Computed values

[PBEsol+DMFT] Mo₃PtS₄Te₄ (R3m, no. 160): maximum dynamically screened moment of a d shell in the paramagnetic state = 0.000 μB, maximum instantaneous local moment of a d shell = 1.731 μB, ratio of the quasiparticle effective mass to the band mass = 1.029
[PBEsol+DMFT] Tl₂MnSnTe₄ (I-42m, no. 121), substitutional zinc on the thallium site, 1/8 substitution (remark: not the ground state): maximum dynamically screened moment of a d shell in the paramagnetic state = 4.789 μB, maximum instantaneous local moment of a d shell = 4.812 μB
[PBEsol+DMFT] Y₂MnSnO₆ (R3, no. 146), neutral interstitial hydrogen atom, simulation box of 40 atoms: maximum dynamically screened moment of a d shell in the paramagnetic state = 4.825 μB, maximum instantaneous local moment of a d shell = 4.844 μB
[PBEsol+DMFT] Ti₂Rh (I4/mmm, no. 139), (001) facet, 4.8 Å thick: maximum dynamically screened moment of a d shell in the paramagnetic state = 0.308 μB, maximum instantaneous local moment of a d shell = 1.682 μB, ratio of the quasiparticle effective mass to the band mass = 1.311
[PBEsol+DMFT] barium iron tantalate (Fm-3m, no. 225), neutral missing iron atom, simulation box of 40 atoms (remark: not the ground state): maximum dynamically screened moment of a d shell in the paramagnetic state = 4.064 μB, maximum instantaneous local moment of a d shell = 4.184 μB
[PBEsol+DMFT] Zr₃RuZn₂ (P4/mmm, no. 123): maximum dynamically screened moment of a d shell in the paramagnetic state = 0.066 μB, maximum instantaneous local moment of a d shell = 1.483 μB, ratio of the quasiparticle effective mass to the band mass = 1.058
[PBEsol+DMFT] NiV2O6 (C2/c), (001) surface, 10.6 Å film: maximum dynamically screened moment of a d shell in the paramagnetic state = 1.868 μB, maximum instantaneous local moment of a d shell = 1.914 μB
[PBEsol+DMFT] Co₂Ni (I4/mmm, no. 139), (100) facet, 4.9 Å thick: maximum dynamically screened moment of a d shell in the paramagnetic state = 1.491 μB, maximum instantaneous local moment of a d shell = 1.828 μB, ratio of the quasiparticle effective mass to the band mass = 4.016
[PBEsol+DMFT] MnIr5 (Cmmm): maximum dynamically screened moment of a d shell in the paramagnetic state = 1.680 μB, maximum instantaneous local moment of a d shell = 2.599 μB, ratio of the quasiparticle effective mass to the band mass = 1.971
[PBEsol+DMFT] RuNbO4 (P-421m): maximum dynamically screened moment of a d shell in the paramagnetic state = 0.547 μB, maximum instantaneous local moment of a d shell = 1.461 μB, ratio of the quasiparticle effective mass to the band mass = 2.140
[PBEsol+DMFT] B20 RuGe (P2₁3, no. 198), substitutional lithium on the ruthenium site, 25% Li doping: maximum dynamically screened moment of a d shell in the paramagnetic state = 0.130 μB, maximum instantaneous local moment of a d shell = 1.460 μB
[PBEsol+DMFT] SrMnGe (P4/nmm, no. 129), (100) facet, 4.0 Å thick: maximum dynamically screened moment of a d shell in the paramagnetic state = 3.050 μB, maximum instantaneous local moment of a d shell = 3.304 μB
[PBEsol+DMFT] Rh₄Al (I4/m, no. 87), (110) facet, 4.2 Å thick: maximum dynamically screened moment of a d shell in the paramagnetic state = 0.230 μB, maximum instantaneous local moment of a d shell = 1.285 μB, ratio of the quasiparticle effective mass to the band mass = 1.352
[PBEsol+DMFT] Hf₆NiSe₂ (P-62m, no. 189), (10-10) facet, 12.7 Å thick: maximum dynamically screened moment of a d shell in the paramagnetic state = 0.048 μB, maximum instantaneous local moment of a d shell = 1.079 μB, ratio of the quasiparticle effective mass to the band mass = 1.018
[PBEsol+DMFT] WV₃Se₈ (Cm, no. 8), nanosheet, 1 layer thick: maximum dynamically screened moment of a d shell in the paramagnetic state = 0.665 μB, maximum instantaneous local moment of a d shell = 1.903 μB, ratio of the quasiparticle effective mass to the band mass = 1.596
[PBEsol+DMFT] copper(II) tantalate (Immm, no. 71), substitutional tin on the tantalum site, 1/8 substitution: maximum dynamically screened moment of a d shell in the paramagnetic state = 0.823 μB, maximum instantaneous local moment of a d shell = 0.929 μB
[PBEsol+DMFT] Ba₃PdO₄ (I4/mmm, no. 139): maximum dynamically screened moment of a d shell in the paramagnetic state = 0.018 μB, maximum instantaneous local moment of a d shell = 0.855 μB
[PBEsol+DMFT] Mg₂₆MnSe₂₇ (F-43m, no. 216): maximum dynamically screened moment of a d shell in the paramagnetic state = 4.836 μB, maximum instantaneous local moment of a d shell = 4.854 μB
[PBEsol+DMFT] indium pyrosilicate (Fd-3m, no. 227), substitutional niobium on the silicon site, 1/8 substitution: maximum dynamically screened moment of a d shell in the paramagnetic state = 0.412 μB, maximum instantaneous local moment of a d shell = 1.427 μB
[PBEsol+DMFT] V3Al (Pm-3n): maximum dynamically screened moment of a d shell in the paramagnetic state = 0.470 μB, maximum instantaneous local moment of a d shell = 1.947 μB
[PBEsol+DMFT] FeRhNi2 (P4/mmm), Cu substituting for Fe, 25% Cu: maximum dynamically screened moment of a d shell in the paramagnetic state = 2.448 μB, maximum instantaneous local moment of a d shell = 2.728 μB
[PBEsol+DMFT] Hf₃ZrTaS₁₀ (P3m1, no. 156), substitutional vanadium on the hafnium site (site 2 of 3), 1/9 substitution: maximum dynamically screened moment of a d shell in the paramagnetic state = 1.913 μB, maximum instantaneous local moment of a d shell = 2.310 μB
[PBEsol+DMFT] BaMnIrAs₂ (I-4m2, no. 119), (100) facet, 5.9 Å thick (remark: not the ground state): maximum dynamically screened moment of a d shell in the paramagnetic state = 3.695 μB, maximum instantaneous local moment of a d shell = 3.811 μB
[PBEsol+DMFT] Fe₂RhAu, film with its surfaces parallel to the (100) planes, thickness ≈ 8 Å, indexed as {110} in the underlying tetragonal cell, Zn substituted for the outermost Au: maximum dynamically screened moment of a d shell in the paramagnetic state = 2.736 μB, maximum instantaneous local moment of a d shell = 2.878 μB
[PBEsol+DMFT] Rh8Sn (I4/mmm): maximum dynamically screened moment of a d shell in the paramagnetic state = 0.184 μB, maximum instantaneous local moment of a d shell = 1.306 μB, ratio of the quasiparticle effective mass to the band mass = 1.260
[PBEsol+DMFT] La₄NiGa₃ (Pmm2, no. 25), neutral missing lanthanum atom (17-fold site), simulation box of 32 atoms: maximum dynamically screened moment of a d shell in the paramagnetic state = 0.056 μB, maximum instantaneous local moment of a d shell = 1.014 μB
[PBEsol+DMFT] B2 TiRu (Pm-3m, no. 221), substitutional iron on the titanium site, 1/16 substitution: maximum dynamically screened moment of a d shell in the paramagnetic state = 2.886 μB, maximum instantaneous local moment of a d shell = 3.037 μB
[PBEsol+DMFT] Ti₂FeAl₃ (P6₃/mmc, no. 194): maximum dynamically screened moment of a d shell in the paramagnetic state = 0.532 μB, maximum instantaneous local moment of a d shell = 1.830 μB
[PBEsol+DMFT] TaRuCo (P63/mmc), (10-10) surface, 3.6 Å film: maximum dynamically screened moment of a d shell in the paramagnetic state = 0.431 μB, maximum instantaneous local moment of a d shell = 1.522 μB, ratio of the quasiparticle effective mass to the band mass = 1.561
[PBEsol+DMFT] gamma-manganese(IV) oxide (C2/m, no. 12), (001) facet, 10.5 Å thick (remark: not the ground state): maximum dynamically screened moment of a d shell in the paramagnetic state = 2.912 μB, maximum instantaneous local moment of a d shell = 3.117 μB
[PBEsol+DMFT] SrNbB₄ (Cmmm, no. 65): maximum dynamically screened moment of a d shell in the paramagnetic state = 0.061 μB, maximum instantaneous local moment of a d shell = 1.670 μB, ratio of the quasiparticle effective mass to the band mass = 1.027
[PBEsol+DMFT] wolframite-type MgMoO4 (P2/c), Hf substituting for Mg, 1 in 4: maximum dynamically screened moment of a d shell in the paramagnetic state = 0.787 μB, maximum instantaneous local moment of a d shell = 1.630 μB